Computed values

Task: estimate the transition-state theory on PBEsol with r2SCAN+rVV10's prefactor result for a single Pt adatom at a B step (with a triangular microfacet) of Ag(111) (remark: the same calculation in r2SCAN+rVV10 missed its lab check on barriers; the adatom is metastable, as it's lower once it enters or rearranges the surface).
Answer: Γ_edge per path for hops along the step foot at 25 °C 430 s⁻¹, Γ_edge per path for hops along the step foot at 100 °C 36000 s⁻¹, Γ_edge per path for hops along the step foot at 250 °C 5.7e+06 s⁻¹ and Γ_edge per path for hops along the step foot at 400 °C 9.5e+07 s⁻¹

Q: What does HISS give for a H interstitial adjacent to a N dopant on an O site in cubic In2O3 (spin-polarized, total moment 1 μB at charge state +3 and 0 μB at charge state +2, not the lowest-energy structure but a metastable one at charge state +2) (remark: it has rearranged away from the named sites; one charge is never the lowest (negative U); the pair isn't bound at some charges; the carrier changes its orbital on the way; such barriers missed their lab check, and real ones can be far lower)?
A: The electron capture barrier Eb (classical, CCD, initial charge state q = +3) is 0.00 eV and the Marcus barrier height for electron trapping at the defect with charge +3 is 0.00 eV.

Task: estimate the r2SCAN ΔSCF on r2SCAN+rVV10 geometries result for a surface Hf atom (bonded to 3 O and 3 F, and to S of the adsorbate; 2.7 Å below the adsorbate-free surface's top heavy atom) beside intact adsorbed EtSH on amorphous HfO2 with 6.7 F atoms/nm² (surface coverage 0.84 nm⁻²) (remark: its lab check passed, but had no case like this; one small patch, and a learned potential made the glass; the surface is metastable, as it has a lower form; its calibration, in a metal, may not carry over; less sure for a transition metal in a compound).
Answer: EB(Hf 4f7/2) (adsorbate-free surface E_vac = 0, calibrated to one experimental line) 22.50 eV

Task: estimate the optB88-vdW//rev-vdW-DF2 result for Co(CO)3(NO)* dissociation to Co(CO)2(NO)* + CO* on Co-precovered CoAl(110) (Al/Co termination, 17.6 Co adatoms nm⁻²) (0.91 nm² of surface per periodic cell) (remark: the same calculation in rev-vdW-DF2 missed its lab check on clean surfaces' barriers; it may split as it lands; only an estimate, as no saddle converged; further bonds break past the saddle).
Answer: forward activation barrier from the adsorbed reactant 0.32 eV

Q: What does r2SCAN give for the 4H polytype of SiC (P6₃mc) with beryllium substituted for 6.25% of its silicon atoms (3.0×10²¹ dopants per cm³) (dopants: neutral and periodic, site: hexagonal, neighbors: 4 C, lattice: undoped r2SCAN, site symmetry: 3m, SOC: off) (remark: not checked against measurements; another form is close in energy, and other methods may prefer it; its carriers are neither clearly free nor bound)?
A: The doping-induced shift of the lowest level of the split conduction band edge (minority spin) is 0.150 eV, the spectral weight of the lowest component of the split conduction band minimum in the minority-spin channel is 65 %, the energy shift on doping of the second-lowest component of the split conduction band minimum in the minority-spin channel is 0.493 eV, the CBM spectral weight in the second lowest of its split levels (minority spin) is 24 %, the doping-induced shift of the third-lowest level into which the conduction band edge splits, minority spin is 0.640 eV and the spectral weight of the third-lowest component of the split conduction band edge, spin minority is 9 %.

Task: estimate the r2SCAN+rVV10 result for the reaction O-Cu(acac)* + H2O → O-Cu(OH)* + Hacac (co-reactant's ligand exchange; following O-H* + Cu(acac)2 → O-Cu(acac)* + Hacac; the grafted Cu is bonded to one O of the surface) on silanol-terminated SiO2(101) in the α-cristobalite structure, αOH = 4.9 OH/nm² (single silanols only) (cell cross-section 1.63 nm² parallel to the surface) (remark: the saddle may be that of another motion).
Answer: transition-state interatomic distance of the Cu–O bond broken in the reaction, larger of two values 2.26 Å and lower bound on the TS imaginary frequency 84 1/cm

Task: estimate the r2SCAN+rVV10 result for BaTiO3 perovskite, Ba site shared with 1 Bi and 1 K per 8 formula units (stress-free Cm structure, most stable atomic arrangement found) (remark: not checked against measurements; functionals give different space groups).
Answer: mean Ba–X distance (X = bonded atom) 2.816 Å, length of the shortest bond to any barium atom 2.724 Å, effective coordination number of Ba 11.5, maximum Ba displacement from the ideal position 0.24 Å, mean K–X distance (X = bonded atom) 2.856 Å and length of the shortest bond to any potassium atom 2.829 Å

Q: What does r2SCAN on HSE06 geometries give for a vacant Mg site adjacent to a F dopant on an O site in MgO (charge 0, spin 1/2, about C4v symmetry, nucleus: Mg with 6 O at 2.01 to 2.23 Å, 2.23 Å from the atom with the most spin) (remark: HSE06, which gave the structure, may spread the hole too far; the isotropic part lacks core polarization)?
A: The ²⁵Mg isotropic hyperfine coupling constant is 4.37 MHz and the anisotropic ²⁵Mg hyperfine coupling constant b (A∥ = a + 2b) is -0.62 MHz.

Task: estimate the r2SCAN+rVV10 result for Zn0.67Mg0.33O, layered hexagonal, buckling suppressed by constraint, Zr dopant on 2.08% and compensating V_cation on 2.08% of cation sites (fully relaxed, single Zn30Mg16ZrO48 SQS).
Answer: mean net Bader charge of Zn 1.30 e, mean net Bader charge of Mg 1.74 e, mean net Bader charge of Zr 2.56 e and mean net Bader charge of O -1.45 e

Q: What does r2SCAN on HSE06 geometries give for a substitutional Tc dopant in cubic diamond (C) (charge +1, spin 1, about Td symmetry, nucleus: Tc with 12 C at 1.84 to 2.58 Å, part of the defect and with the most spin) (remark: not checked against measurements)?
A: The quadrupole coupling constant CQ of ⁹⁹Tc is 0.00 MHz.

Q: What does HSE06 give for an Os dopant on an Al site in AlN (charge +2, spin 1/2, about Cs symmetry, nucleus: Al with 4 N at 1.86 to 1.95 Å, 3.24 Å from the atom with the most spin, mean of 2 alike)?
A: The quadrupole coupling constant CQ(²⁷Al) is 7.04 MHz, the ηQ is 0.34, the integrated spin magnetization in the atom's Voronoi volume is 0.004 electrons, the site-projected net spin of s character (PAW sphere) is 0.001 electrons, the p-orbital spin population in the atom's PAW sphere is 0.003 electrons and the Nd↑ − Nd↓ in the atom's PAW sphere is 0.001 electrons.

Q: What does HISS + transition-state theory with a kT/h prefactor give for a Ge DB backed by three Ge atoms near the Ge(001)/GeO2 interface (1.5 Å into the Ge from interface 2, total charge 0, reaction: Ge• + NH3 → Ge-NH2 + H) (remark: one path at one site in one model; the bonds that change differ from those named; the released atom ends up bonded, not free; not checked against measurements)?
A: The order of magnitude, log10(k/s⁻¹), of the forward rate with zero-point vibrational energy correction at 125 °C is -1.4 and the order of magnitude, log10(k/s⁻¹), of the forward rate with zero-point vibrational energy correction at 400 °C is 4.7.

Task: estimate the G0W0@ωB97X-D3(BJ)//ωB97X-D3(BJ) result for gaseous MoF2Cl2 (name: dichlorodifluoromolybdenum) (remark: not checked against measurements).
Answer: BE of occupied level 1 (levels counted from the highest, degeneracies grouped) 9.6 eV, BE of occupied level 2 (levels counted from the highest, degeneracies grouped) 12.1 eV, BE of occupied level 3 (levels counted from the highest, degeneracies grouped) 12.5 eV, BE of occupied level 4 (levels counted from the highest, degeneracies grouped) 12.6 eV, BE of occupied level 5 (levels counted from the highest, degeneracies grouped) 12.9 eV and BE of occupied level 6 (levels counted from the highest, degeneracies grouped) 13.0 eV

Q: What does r2SCAN+rVV10 give for zinc-blende AlN doped with 18.8% Be on the cation sublattice and compensated by 6.25% vacancies on the N sublattice (fully relaxed, single Al39Be9N45 SQS) (remark: not checked against measurements)?
A: The cell parameter a is 4.329 Å.

Task: estimate the HSE06 + transition-state theory with r2SCAN prefactors result for H interstitial in amorphous In-Ga-Zn-O (In:Ga:Zn = 2:1:1) (sample-averaged) (remark: a learned potential made the glass; the activation energy is too high, to judge by measurements).
Answer: base-10 logarithm of the defect diffusivity in cm²/s at 100 °C in the +1 charge state -18.2

Q: What does r2SCAN give for an O atom (bonded to 3 Ga; 2.89 Å from the defect) (the lower in shift of 2 such) at interstitial H (charge -1; as a hydroxyl; nearest metals Ga at 2.3 Å, Zn at 2.4 Å, Ga at 2.6 Å, Ga at 3.1 Å and Zn at 3.2 Å) in a-GaZnO (Ga:Zn = 5:1) (remark: not checked against measurements; a learned potential made the glass; metals trap two of the electrons; without the cell's charged background, about 0.2 eV higher per unit of positive charge; with the core hole its sign may differ)?
A: The ΔEB(O 1s, initial state) with respect to the pristine-film O average is 0.15 eV and the initial-state O 1s core-level binding energy shift relative to the same atom in the defect-free structure is 0.09 eV.